tetragonal ordered Ge0.25Si0.75 (P-4m2), substitutional Co impurity at the Si site, ordered alloy, 4-fold Si-coordinated 1c site, mean host bond length 2.36 Å
functional: DD-RSH-CAM
nearest-neighbor Co-Si distance (charge state +1): 2.46 angstrom
off-center displacement of Co (charge state +1): 0.02 angstrom
nearest-neighbor Co-Si distance (charge state 0): 2.42 angstrom
off-center displacement of Co (charge state 0): 0.01 angstrom
nearest-neighbor Co-Si distance (charge state -1): 2.40 angstrom
off-center displacement of Co (charge state -1): 0.01 angstrom